DFT results

amorphous InGaZnO4, O atom (neighbours Ga at 1.81 Å (which has 3 O), Zn at 2.06 Å (4 O), In at 2.19 Å (5 O); 2.81 Å from the defect) at an O vacancy (charge +1; the missing O was bonded to 1 In, 1 Ga and 2 Zn; nearest metals Ga at 1.8 Å, Zn at 2.1 Å, Zn at 2.1 Å, In at 2.7 Å and In at 3.2 Å) by r²SCAN (remark: a learned potential made the glass; this form is never the stable one in HSE06) → net s spin on the atom (in its PAW sphere) 0.006 electrons, net p spin on the atom (in its PAW sphere) 0.080 electrons
amorphous multicomponent oxide with In, Ga and Zn cations in a mole ratio of 1:3:2, Ga atom (neighbours O at 1.82, 1.84, 1.84 and 1.86 Å; nearest metal Zn at 2.99 Å; 4.49 Å from the defect) at an O vacancy (charge +1; the missing O was bonded to 2 Ga and 2 Zn; nearest metals Zn at 1.6 Å, Ga at 1.8 Å, Ga at 2.3 Å, Zn at 2.4 Å and Ga at 3.4 Å) by HSE06 on r²SCAN geometries (remark: a learned potential made the glass; this form is never the stable one in HSE06) → net s spin on the atom (in its PAW sphere) 0.002 electrons, net p spin on the atom (in its PAW sphere) 0.003 electrons, net d spin on the atom (in its PAW sphere) 0.001 electrons